First-principles data

formula & space group & case & theory & remark & result \\
\hline
Mo5 Ta1 & Cmmm & - & optB86b-vdW & - & DOS within ~0.2 eV of E$_{F}$ 0.529 states/eV per atom \\
Cd1 Sn3 & I4/mmm & constrained to the InSn$_{3}$ lattice & rev-vdW-DF2 & doubtful & DOS within ~0.2 eV of E$_{F}$ 0.553 states/eV per atom; Fermi-surface average of v$_{F}$ 9.434 10⁵ m/s \\
Sc2SbBi & P63/mmc & at 4 GPa & vdW-DF3-opt1 & - & DOS within ~0.2 eV of E$_{F}$ 0.232 states/eV per atom \\
palladium monosilicide & Cmcm & - & LAK & - & DOS within ~0.2 eV of E$_{F}$ 0.255 states/eV per atom; Fermi-surface average of v$_{F}$ 5.720 10⁵ m/s \\
MgAl2B6 & P6/mmm & - & TM & - & DOS within ~0.2 eV of E$_{F}$ 0.091 states/eV per atom \\
Ca1 Sb1 Y1 & P4/nmm & - & rev-vdW-DF2 & - & DOS within ~0.2 eV of E$_{F}$ 1.022 states/eV per atom \\
Co2 Ga1 Y3 & P4/mmm & -2.25% (001) biaxial strain, out-of-plane dimension fixed & AM05 & - & DOS within ~0.2 eV of E$_{F}$ 0.608 states/eV per atom; spin polarization around the Fermi energy 9.17 %; maximum local spin moment 0.555 μB \\
Ge1 Pd1 Ti1 & P$\bar{6}$2m & - & LDA (VWN) & - & DOS within ~0.2 eV of E$_{F}$ 0.558 states/eV per atom \\
Cu1 In4 Ni1 & P4/mmm & pressure: 1.5 GPa & TM & - & DOS within ~0.2 eV of E$_{F}$ 0.340 states/eV per atom \\
ZrAuCd2 & P4/mmm & on the lattice of ZrAuIn2 & HSE & - & DOS within ~0.2 eV of E$_{F}$ 0.753 states/eV per atom; Fermi-surface average of v$_{F}$ 4.704 10⁵ m/s \\
Al2 As3 Ga3 N2 & R3m & constrained to the Ga$_{3}$Al$_{2}$N$_{2}$P$_{3}$ lattice & HSE12s & - & DOS within ~0.2 eV of E$_{F}$ 0.053 states/eV per atom \\
dizirconium silicide & I4/mcm & (001) biaxial strain, ε = +0.8% & r²SCAN & - & DOS within ~0.2 eV of E$_{F}$ 0.436 states/eV per atom; E(ε) − E(0) 2.075 meV atom⁻¹; average in-plane stress (tensile positive) 2.149 GPa \\
Ag3 Au2 & C2/m & - & rVV10 & - & DOS within ~0.2 eV of E$_{F}$ 0.257 states/eV per atom \\
Al1 Sc2 Tl1 & Fm$\bar{3}$m & - & r²SCAN & - & DOS within ~0.2 eV of E$_{F}$ 0.596 states/eV per atom; Fermi-surface average of v$_{F}$ 3.083 10⁵ m/s \\
CoPt2Ni & P2/m & +2.4% biaxial strain in the (001) plane & LAK & - & DOS within ~0.2 eV of E$_{F}$ 0.401 states/eV per atom; Fermi-surface average of v$_{F}$ 6.124 10⁵ m/s; spin polarization around the Fermi energy -22.81 %; maximum local spin moment 2.167 μB \\
B3 C1 La2 & Imm2 & - & GGA-PBEsol & - & DOS within ~0.2 eV of E$_{F}$ 0.378 states/eV per atom; G$_{VRH}$ 125.9 GPa; polycrystalline Young's modulus (Hill) 295.8 GPa; isotropic Poisson ratio (VRH) 0.174; longitudinal acoustic velocity (polycrystalline average) 6.672 km s⁻¹; isotropic aggregate V$_{S}$ 4.190 km s⁻¹ \\
MoV3C4 & Pmm2 & - & r2SCAN+rVV10 & - & DOS within ~0.2 eV of E$_{F}$ 0.686 states/eV per atom \\
CaAg2In & Fm-3m & at 6 GPa & HSE & - & DOS within ~0.2 eV of E$_{F}$ 0.357 states/eV per atom; Fermi-surface average of v$_{F}$ 9.247 10⁵ m/s \\
Fe1 Mn2 Ni1 & Pmm2 & pressure: 4 GPa & r²SCAN & - & DOS within ~0.2 eV of E$_{F}$ 1.039 states/eV per atom; Fermi-surface average of v$_{F}$ 2.331 10⁵ m/s \\
fluorite-type cobalt disilicide & Fm$\bar{3}$m & (111) biaxial strain, ε = -1% & LDA (VWN) & - & DOS within ~0.2 eV of E$_{F}$ 0.341 states/eV per atom; Fermi-surface average of v$_{F}$ 7.483 10⁵ m/s \\
CaPdSi & P4/nmm & - & GGA-PBEsol & - & DOS within ~0.2 eV of E$_{F}$ 0.598 states/eV per atom; G$_{VRH}$ 36.69 GPa; polycrystalline Young's modulus (Hill) 93.82 GPa; C11 126.7 GPa; C12 30.37 GPa; C13 52.90 GPa \\
Au1 Zn2 Zr1 & Fm$\bar{3}$m & constrained to the TiAuZn$_{2}$ lattice & HSEsol+SOC & - & DOS within ~0.2 eV of E$_{F}$ 0.380 states/eV per atom; Fermi-surface average of v$_{F}$ 5.789 10⁵ m/s \\
C15 YIr$_{2}$ & Fd$\bar{3}$m & - & r²SCAN & - & DOS within ~0.2 eV of E$_{F}$ 0.627 states/eV per atom \\
cubic BaOsO$_{3}$ & - & pressure: 8 GPa & GGA-PBEsol & - & DOS within ~0.2 eV of E$_{F}$ 0.786 states/eV per atom \\
LaBr2 & R3m & -1.2% biaxial strain in the (0001) plane & DFT-LDA & doubtful: the average over energy may be far from the value at the Fermi level itself, and can even change the other way & DOS within ~0.2 eV of E$_{F}$ 1.465 states/eV per atom \\
omega-molybdenum & - & - & MS2 & - & DOS within ~0.2 eV of E$_{F}$ 1.320 states/eV per atom; Fermi-surface average of v$_{F}$ 4.054 10⁵ m/s \\
B4 Ti1 Zr1 & P6/mmm & - & DFT-LDA & - & DOS within ~0.2 eV of E$_{F}$ 0.122 states/eV per atom \\
L12 Ni$_{3}$Sn & - & - & OFR2 & - & DOS within ~0.2 eV of E$_{F}$ 0.682 states/eV per atom; Fermi-surface average of v$_{F}$ 1.474 10⁵ m/s \\
Ge1 Ni2 Sc2 & Immm & (010) biaxial strain, ε = +1% & HSE & - & DOS within ~0.2 eV of E$_{F}$ 0.434 states/eV per atom; E(ε) − E(0) 2.172 meV atom⁻¹; average in-plane stress (tensile positive) 2.241 GPa \\
Al1 Cu1 Ir1 Zr1 & F$\bar{4}$3m & - & PBEsol+SOC & - & DOS within ~0.2 eV of E$_{F}$ 0.708 states/eV per atom \\
Ti2Ni3 & C2/m & on the lattice of Ti2Pt3 & r2SCAN+rVV10 & - & DOS within ~0.2 eV of E$_{F}$ 1.050 states/eV per atom \\
Al2 As3 Bi1 Ga2 & R3m & - & GGA-PBEsol & - & DOS within ~0.2 eV of E$_{F}$ 0.076 states/eV per atom; G$_{VRH}$ 31.20 GPa; polycrystalline Young's modulus (Hill) 79.87 GPa; C11 106.4 GPa; C12 41.73 GPa; C13 32.56 GPa \\